ωB97M-V//r2SCAN+rVV10 run on Zr(NMe2)4 adsorbed on α-cristobalite SiO2(101) with 4.9 single silanols per nm², coverage 0.61 per nm², reacted: ZrC8H26N4 (with H2 from the surface, on O) (remark: the same calculation in r2SCAN+rVV10 missed its lab check; other products may be lower) finished: energy of reactive adsorption from the gas phase, negative for exothermic adsorption = -3.00 eV
r2SCAN+rVV10 run on BCl3 adsorbed on bare Si(100), with buckled dimers (p(2×2)), coverage 0.85 per nm², reacted: split into BCl2 (on Si) and Cl (on Si), 1 B-Cl bond opened (remark: this method missed its lab check; other products may be lower) finished: energy of reactive adsorption from the gas phase, negative for exothermic adsorption = -2.37 eV
RPBE-D3//r2SCAN+rVV10 run on SiMe3(OMe) adsorbed on bare α-Al2O3(0001), coverage 0.73 per nm², reacted: split into SiC3H9O (on Al and O) and CH3 (on Al), 1 Si-C bond opened (remark: not checked against measurements; other products may be lower) finished: energy of reactive adsorption from the gas phase, negative for exothermic adsorption = -1.89 eV
rev-vdW-DF2 run on XeF2 on clean Mo(110), coverage 0.89 per nm², reacted: split into Xe (on Mo) and 2 × F (on Mo), 2 Xe-F bonds opened (remark: the same calculation in r2SCAN+rVV10 missed its lab check) finished: energy of reactive adsorption from the gas phase, negative for exothermic adsorption = -6.79 eV
RPBE-D3//r2SCAN+rVV10 run on CF3COOH adsorbed on amorphous HfO2 with 6.7 OH per nm², coverage 0.84 per nm², reacted: split into C2O2F3 (on Hf) and H (on O), 1 O-H bond opened (remark: not checked against measurements; one small patch, and a learned potential made the glass; other products may be lower) finished: energy of reactive adsorption from the gas phase, negative for exothermic adsorption = -1.23 eV
RPBE-D3//r2SCAN+rVV10 run on tBuOH adsorbed on Si0.5Ge0.5(100)-(2×1), with one H on each dimer atom, coverage 0.82 per nm², reacted: split into C4H9O (on Si) and H (on Ge), 1 O-H bond opened (remark: not checked against measurements; one random arrangement of the alloy; other products may be lower) finished: energy of reactive adsorption from the gas phase, negative for exothermic adsorption = -0.72 eV
ωB97M-V//r2SCAN+rVV10 run on acetic acid adsorbed on hydroxylated wurtzite ZnO(0001), with 5.6 bridging OH per nm², coverage 0.92 per nm², reacted: split into C2H3O2 (on Zn) and H (on O), 1 O-H bond opened (remark: not checked against measurements; the slab has an unscreened polarization field; other products may be lower) finished: energy of reactive adsorption from the gas phase, negative for exothermic adsorption = -2.13 eV
HSE06-D3//r2SCAN+rVV10 run on MoO2Cl2/Ge(100)-(2×1)-H (one H bonded to each dimer atom), coverage 0.78 per nm², reacted: its Mo on 1 Ge, 1 of its O on 1 Ge, inserted into a surface bond, and in the surface 1 Ge-Ge bond opened (remark: not checked against measurements; other products may be lower) finished: energy of reactive adsorption from the gas phase, negative for exothermic adsorption = -0.75 eV
RPBE-D3//r2SCAN+rVV10 run on MoO2Cl2 adsorbed at the hydroxylated (111) facet of bixbyite-structured Y2O3 bearing 3.1 bridging OH groups per nm², coverage 0.52 per nm², reacted: split into MoO2Cl (on O and Y) and Cl (on Y), 1 Mo-Cl bond opened (remark: not checked against measurements; other products may be lower) finished: energy of reactive adsorption from the gas phase, negative for exothermic adsorption = -2.52 eV
RPBE-D3//r2SCAN+rVV10 run on MoF6 adsorbed on a bare anatase TiO2(101) slab, coverage 0.86 per nm², reacted: split into MoF5 (on O and Ti) and F (on Ti), 1 Mo-F bond opened (remark: not checked against measurements; other products may be lower) finished: energy of reactive adsorption from the gas phase, negative for exothermic adsorption = -1.79 eV
vdW-DF2 run on Sn(NMe2)4 adsorbed on W(110), with half a layer of O in threefold hollows (2×1), coverage 0.88 per nm², reacted: split into SnC6H18N3 (on W) and C2H6N (on W), 1 Sn-N bond opened (remark: not checked against measurements; other products may be lower) finished: energy of reactive adsorption from the gas phase, negative for exothermic adsorption = -2.07 eV